{"formula": "oxidation of SiH2(OH)–Ge(SiH3)3 (SiGe model cluster) at the Si–Ge bond by CH3COOOH(aq)", "case": "3 further explicit waters, etchant at 1 mol/L, multistep oxidation", "xc": "ωB97M-V/SMD//B3LYP-D4", "remark": "this method missed its lab check; ωB97M-V's barriers for Ge and SiGe are far above those from measured etch rates", "gas-phase electronic energy term in the Gibbs free energy barrier ΔG‡ at 25 °C [kJ/mol]": 1.4, "implicit solvation contribution to the free energy barrier at 25 °C [kJ/mol]": 4.6, "ΔZPE term of the free-energy barrier ΔG‡ at 25 °C [kJ/mol]": 7.9, "ΔH‡_thermal (25 °C, excl. ZPE) [kJ/mol]": -4.3, "entropic contribution (−TΔS‡) to the Gibbs free energy of activation at 25 °C [kJ/mol]": 66.0}
{"formula": "loss of one H atom from adsorbed CH2OH to the surface, forming HCHO* and H*, on Si-terminated NbSi2(10-12)", "xc": "r2SCAN+rVV10//rev-vdW-DF2", "remark": "the same calculation in rev-vdW-DF2 missed its lab check", "activation barrier relative to the adsorbed reactant [eV]": 0.89}
{"formula": "hydroxylated m-HfO2(001), OH_br density = 7.6 nm⁻² (br = bridging)", "case": "reaction O-Hf(C5H5)(NMe2)2* + H2O → O-Hf(C5H5)(NMe2)(OH)* + HNMe2 (co-reactant's ligand exchange; following O-H* + HfCp(NMe2)3 → O-Hf(C5H5)(NMe2)2* + HNMe2; the grafted Hf is bonded to two O and one OH of the surface), 1.06 nm² cell", "xc": "rev-vdW-DF2//r2SCAN+rVV10", "remark": "not checked against measurements", "adsorption energy before reaction (negative if bound) [eV]": -0.82, "reaction energy after desorption of the gaseous product, relative to the separated reactants [eV]": -0.52, "energy of the separated products relative to the separated reactants, at the best site found [eV]": -1.30, "reaction energy excluding product desorption (separated reactants to adsorbed products) [eV]": -1.14, "desorption energy of the gaseous product [eV]": 0.62}
{"formula": "zinc-blende boron nitride", "case": "Si dopant on a N site, in the growth that favours it most, with chemical potentials relative to the elements of 0 eV for Si and -2.57 eV for N", "xc": "r2SCAN with HSE06 band edges + a polaron self-interaction correction", "remark": "not converged with the cell's size; not checked against measurements", "formation energy in the 0 charge state with the Fermi level at the valence band maximum [eV]": 9.63}